DFT results

an O vacancy with added S near the interface of amorphous HfO2 on amorphous InGaZn4O7 (0.2 Å into the amorphous HfO2 from interface 1) was studied in TASK (remark: one site in one model; shallow levels aren't counted; includes a wider rearrangement of the stack), where its stable charge state at the VBM of amorphous InGaZn₄O₇ equals 4 e and its defect charge state with the Fermi level at the conduction band edge of amorphous InGaZn₄O₇ equals 0.00 e.
An O atom (bonded to 2 In and 1 Ga at 1.83 to 2.17 Å) in In-Ga-Zn oxide (amorphous, 4:1:1 metal atomic ratio) (quenched, defect-free, sample ID 4) was studied in HSE06 on r2SCAN geometries (remark: such values missed their lab check; a learned potential made the glass), where its electric quadrupole coupling constant C_Q of the O-17 nucleus equals 4.98 MHz.
Within transition-state theory on r2SCAN+rVV10, the reaction [C4H10N]H* + HfCp(NMe2)3 → [C4H10N]Hf(C5H5)(NMe2)2* + HNMe2 (HfCp(NMe2)3 = (cyclopentadienyl)tris(dimethylamido)hafnium) at a full inhibitor layer of butylamine (bound by BuNH2 → C4H11N*; 1.7 per nm²) on amorphous Si₃N₄ with 4.3×10¹⁴ cm⁻² NH₂ and 4.3×10¹⁴ cm⁻² NH (1.16 nm² surface unit cell, gas-phase pressure of 10 Pa) (remark: not checked against measurements; a product has no bond to the surface, and might desorb; an unconfirmed saddle; its edge-sharing tetrahedra may be unusually reactive; one patch of a glass that a learned potential made; other bonds change too; the slab has a lower form; with estimated vibrations) is found to have a common logarithm of the rate coefficient for the reverse process (per second) at 250 °C of 9.3.
Within r2SCAN+rVV10//rev-vdW-DF2, CH₂CCC adsorbed on the Ru(0001) surface (remark: the same calculation in rev-vdW-DF2 missed its lab check) is found to have a ΔE_form (ref. CH₄(g) and H₂(g)) of 4.91 eV.
Within CCSD(T)//ωB97X-D3(BJ), gaseous GaI2 (name: gallium diiodide) (remark: not checked against measurements) is found to have a vertical ionization energy of 8.10 eV, an adiabatic IE of 7.33 eV and an AEA of 3.19 eV.
the reaction CH3NC(CH2)NCH2* → CH3NCCH2* + CH2N* on Si-terminated MnP-type RhSi(011) (axes b < a < c) was studied in harmonic transition-state theory on r2SCAN+rVV10//rev-vdW-DF2 (remark: the same calculation in rev-vdW-DF2 missed its lab check on barriers), where its base-10 logarithm of the forward reaction rate constant in s⁻¹ at 200 °C equals 4.7, its base-10 logarithm of the forward reaction rate constant in s⁻¹ at 300 °C equals 6.4, its base-10 logarithm of the forward reaction rate constant in s⁻¹ at 400 °C equals 7.6 and its log10 kb (s⁻¹ per site, unit coverages) at 300 °C equals 4.3.
Within RPBE//rev-vdW-DF2, breakdown of CHCCHCHC already adsorbed on nickel (111) into CCHCHC* and CH* is found to have a barrier height from the adsorbed reactant to the transition state of 1.32 eV.
A surface Zr atom (bonded to 6 O, and to Cl of the adsorbate; 0.9 Å below the adsorbate-free surface's top heavy atom) beside the adsorbed product of the step MoO2Cl2 → MoO2Cl* + Cl* on bare monoclinic ZrO2(-111) (coverage 0.75 per nm²) was studied in r2SCAN+rVV10 (remark: the product may have lower forms), where its length of the shortest zirconium–oxygen bond equals 2.04 Å, its length of the longest zirconium–oxygen bond equals 2.43 Å and its substrate–adsorbate bond distance d(Zr–Cl) equals 2.98 Å.
Within r2SCAN+rVV10, the reaction Hacac → acac* + H* (by O-H scission, opening one of the surface's Si-O bonds; Hacac = acetylacetone (enol)) on amorphous SiO2 with 4.1 OH per nm² (1.45 nm² cell) (remark: one patch of a glass that a learned potential made; the slab has a lower form) is found to have a dTS(H–O) of the bond formed in the reaction of 1.14 Å, a dTS(O–Si) of the bond formed in the reaction of 1.96 Å, a dTS(O–H) of the bond cleaved in the reaction of 1.27 Å, a dTS(O–Si) of the bond cleaved in the reaction of 1.82 Å and a lower bound for the imaginary normal-mode frequency of the first-order saddle point of 759 cm^-1.
The H interstitial complexed with a missing N atom in 2H-aluminium nitride (most stable geometry for each charge state) was studied in r2SCAN meta-GGA (remark: not checked against measurements), where its defect relaxation volume in charge state -2 at EF = E_VBM equals 4.4 Å³, its relaxation volume at charge -2, Fermi level at the bottom of the conduction band equals -9.1 Å³, its ∂E^f/∂ε_biax, (001) plane, tensile ε > 0, q = -2, EF = VBM equals -203 meV/%, its lowest slope of formation energy vs. tensile strain among defect orientations, uniaxial stress along [100], charge -2, Fermi level at the valence band maximum equals -99 meV/% and its maximum strain derivative of the defect formation energy over orientations, uniaxial tension along [100], charge state -2, Fermi level at the VBM equals -59 meV/%.
Within harmonic transition-state theory on optB88-vdW//rev-vdW-DF2, *CH₂CNCH + *O → *CHCNCH + *OH on Ir(111) (remark: the same calculation in rev-vdW-DF2 missed its lab check on barriers) is found to have a log10 of the forward rate coefficient in s⁻¹ per surface site at 200 °C, for unit coverages of the reactants of 1.7, a log10 of the forward rate coefficient in s⁻¹ per surface site at 300 °C, for unit coverages of the reactants of 3.7, a log10 of the forward rate coefficient in s⁻¹ per surface site at 400 °C, for unit coverages of the reactants of 5.1 and a log10 kb (s⁻¹ per site, unit coverages) at 300 °C of 4.3.
An In atom (neighbours O at 2.06, 2.12, 2.14, 2.14 and 2.19 Å; nearest metal Zn at 3.13 Å; 2.67 Å from the defect) at an O vacancy (charge +2; the missing O was bonded to 2 In, 1 Ga and 1 Zn; nearest metals In at 2.0 Å, Zn at 2.2 Å, Ga at 2.3 Å, In at 2.7 Å and Zn at 3.3 Å) in amorphous In-Ga-Zn oxide (In:Ga:Zn = 1:3:6) was studied in LAK ΔSCF on r2SCAN geometries (remark: not checked against measurements; a learned potential made the glass; includes a lasting rearrangement of the glass; without the cell's charged background, about 0.2 eV higher per unit of positive charge), where its In 3d chemical shift in binding energy, referenced to the average of all In sites in the defect-free film equals 0.12 eV.
Within ωB97M-V//ωB97X-D3(BJ), loss of NH₂⁺ from gaseous InCl₂(NH₂)⁺ to leave neutral InCl₂ (remark: not checked against measurements) is found to have a dissociation energy at 0 K of 4.68 eV.
Within optB88-vdW on rev-vdW-DF2 geometries, an ordered monolayer of the thiol C11H24S (R-SH → RS* + ½ H2, R = undecyl) on bare Pt(111) (remark: not checked against measurements; a small difference, which magnifies errors) is found to have an incremental reaction energy per added molecule (3.75 → 4.28 nm⁻², negative if exothermic) of -2.2 eV and an incremental reaction energy per added molecule (4.28 → 5.00 nm⁻², negative if exothermic) of -1.8 eV.
Within B3LYP-D4/C-PCM with no outer waters, [Ti(C₆H₅O₇)(OH)₃]²⁻ in aqueous solution (distorted octahedral, singlet, ligand bound by 1 alcohol O and 2 carboxyl O, protonated at carboxyl O; ligand, in any protonation state: citrate) is found to have a max. harmonic vib. freq. of 3813 cm^-1.
a parallel bilayer of MgCl2 on H-MoTe2 midway between AbA BcA and AbA CaB stacking (sites labeled bottom to top, uppercase for anions and lowercase for cations, strained to the same lattice parameter) was studied in rev-vdW-DF2 (remark: not checked against measurements), where its electrostatic potential of the top vacuum region relative to the bottom one equals 163.3 mV.